We ran r2SCAN meta-GGA on CeNi2Sb2 (P4/nmm) and found that its volume is 19.9 Å³ per atom.
When YCu3Al4O12 (Ia-3) is calculated with r2SCAN meta-GGA, the crystal density is 4.51 g/cm^3, the ΔE vs. competing phases is 362 meV/atom and the cohesive energy per atom is 5.25 eV per atom.
When LiFeRuI6 (P312) is calculated with r2SCAN+U+rVV10, the crystal density is 5.47 g/cm^3 and the ΔE vs. competing phases is 56 meV/atom.
We ran r2SCAN meta-GGA on Lu3PdZn2In3 (P-62m) and found that its net magnetization is 0.00 Bohr magnetons per atom.
We ran r2SCAN+D4 on Cu3Si2Te2O13 (P-1) and found that its crystal density is 3.48 g/cm^3.
When Mo3Ru4Pd (P-6m2) is calculated with r2SCAN meta-GGA, the net magnetization is 0.00 Bohr magnetons per atom.
We ran r2SCAN meta-GGA on YIr2B2 (Fddd) and found that its crystal density is 11.29 g/cm^3, its cohesive energy per atom is 6.99 eV per atom and its DOS at EF is 0.42 per eV per atom.
We ran r2SCAN+D4 on Lu2O(OH)4 (P21) and found that its volume is 9.9 Å³ per atom.
When NaIn2 (Fd-3m) is calculated with r2SCAN meta-GGA, the volume is 27.3 Å³ per atom.
When CrSF (Imma) is calculated with DFT (PBE), the maximum local magnetic moment is 2.68 μB, the saturation magnetic polarisation Js is 0.70 T, the spin polarization ratio at the Fermi energy (absolute value) is 100 % and the energetic preference for ferromagnetism over the lowest-lying alternative ordering is 5 meV per magnetic atom.
When RbKCoO3 (Aem2) is calculated with r2SCAN+U, the net magnetization is 0.00 Bohr magnetons per atom.
When MoNiP (P-62m) is calculated with r2SCAN meta-GGA, the formation enthalpy is -0.58 eV per atom.